First-principles data

Calculations on electrons in B2 ScIr in Pm-3m with r²SCAN + spin-orbit coupling (remark: The undoped crystal's own electrons and holes change the coefficient by 10 μV/K or more up to 10²¹ per cm³ at 300 K, up to 10²¹ at 600 K and up to 10²¹ at 900 K, and the second set's often at heavier doping and lower temperature too. Those values, of which some even have their sign reversed, hang on the overlap, and on giving electrons and holes the same relaxation time. HSE06 gives these bands no gap) yield a thermopower at room temperature for a doping level of 1e+18 cm⁻³ of 10 μV/K, a thermopower at room temperature for a doping level of 1e+19 cm⁻³ of 10 μV/K, a thermopower at room temperature for a doping level of 1e+20 cm⁻³ of 10 μV/K and a thermopower at room temperature for a doping level of 1e+21 cm⁻³ of -12 μV/K. Calculations on Mg2SeS in I-42d with DFT-r2SCAN yield an E above hull of 22 meV atom⁻¹, an atomization energy per atom of 3.78 eV/atom and a calculated density of 2.71 g/cc. With r²SCAN+U, we obtain for Zn2Ni3O8 in C2/m a Ni–O nearest-neighbor distance of 1.83 Å and a Zn–O nearest-neighbor distance of 1.93 Å. With r²SCAN+rVV10 and HSE06, we obtain for Rb3NiO2 in P42/mnm a frequency of the strongest IR mode of 674 cm-1, an integrated IR intensity (strongest peak) of 982 km/mol, a total intensity of the IR-active modes of 1601 km/mol and a largest ωLO among the polar modes of 715 cm-1. Calculations on Hf2Ni2GaSb in I-42d with HSE06 + spin-orbit coupling yield an undoped electrical conductivity over relaxation time along the a axis at room temperature of 0.00012 ×10¹⁸ per Ω m s, an undoped electrical conductivity over relaxation time along the a axis at 600 K of 0.061 ×10¹⁸ per Ω m s, an undoped electrical conductivity over relaxation time along the a axis at 900 K of 0.66 ×10¹⁸ per Ω m s, an undoped conductivity σ along lattice vector c divided by scattering time τ at room temperature of 6.8e-05 ×10¹⁸ per Ω m s, an undoped conductivity σ along lattice vector c divided by scattering time τ at 600 K of 0.047 ×10¹⁸ per Ω m s and an undoped conductivity σ along lattice vector c divided by scattering time τ at 900 K of 0.54 ×10¹⁸ per Ω m s. Calculations on holes in HgBeSe2 in I-42d with r²SCAN + spin-orbit coupling yield a thermopower at 900 K for a doping level of 1e+18 cm⁻³ of 684 μV/K, a thermopower at 900 K for a doping level of 1e+19 cm⁻³ of 487 μV/K, a thermopower at 900 K for a doping level of 1e+20 cm⁻³ of 295 μV/K and a thermopower at 900 K for a doping level of 1e+21 cm⁻³ of 136 μV/K. With r²SCAN + spin-orbit coupling, we obtain for holes in Ba3Bi2TeO9 in P-3c1 a highest power factor normalised by the relaxation time at room temperature of 16 ×10¹⁰ W/(m K² s), a highest power factor normalised by the relaxation time at 600 K of 22 ×10¹⁰ W/(m K² s) and a highest power factor normalised by the relaxation time at 900 K of 25 ×10¹⁰ W/(m K² s). With DFT-r2SCAN, we obtain for the Ni 2p core level of B33 TiNi in Cmcm (reference: NiAl, in space group 221) an electron binding energy with the Fermi level taken as zero of 853.04 eV, a chemical shift of the core level of 0.24 eV, a core-level binding energy shift due to initial-state effects of 0.46 eV and a final-state screening contribution to the chemical shift of -0.22 eV. Calculations on ZnMnP2O7 in P21/c (at 300 K) with r²SCAN+U yield a κL of 3.0 W m⁻¹ K⁻¹, a lattice thermal conductivity without isotope scattering of 3.0 W m⁻¹ K⁻¹, a lattice thermal conductivity κL for 100 nm grains of 2.3 W m⁻¹ K⁻¹, a thermal diffusivity of the lattice of 1.2 mm²/s, a CV of 2.42 MJ/(m³ K) and a heat-capacity-weighted anharmonic phonon linewidth as a percentage of frequency of 2.7. Calculations on holes in Sc2Se3 in C2/m with HSE06 + spin-orbit coupling yield a thermopower at 900 K for a doping level of 1e+18 cm⁻³ of 589 μV/K, a thermopower at 900 K for a doping level of 1e+19 cm⁻³ of 394 μV/K, a thermopower at 900 K for a doping level of 1e+20 cm⁻³ of 206 μV/K and a thermopower at 900 K for a doping level of 1e+21 cm⁻³ of 79 μV/K. Calculations on Ag2In2TeS3 in C2 (at 300 K) with r²SCAN+rVV10 yield a phonon frequency below which 50% of the heat is carried of 28 cm-1 and a phonon frequency below which 90% of the heat is carried of 85 cm-1. With r²SCAN + spin-orbit coupling, we obtain for mobile electrons in Cu2MgIn2S5 in Cm (remark: The undoped crystal's own electrons and holes change the coefficient by 10 μV/K or more up to 10¹⁸ per cm³ at 600 K and up to 10¹⁹ at 900 K, and the second set's often at heavier doping and lower temperature too. Those values hang on the gap, and on giving electrons and holes the same relaxation time. r2SCAN usually makes a gap too narrow. HSE06 gives these bands a gap of 1.26 eV) a highest power factor normalised by the relaxation time at room temperature of 1.4 ×10¹⁰ W/(m K² s), a highest power factor normalised by the relaxation time at 600 K of 4.0 ×10¹⁰ W/(m K² s) and a highest power factor normalised by the relaxation time at 900 K of 7.2 ×10¹⁰ W/(m K² s).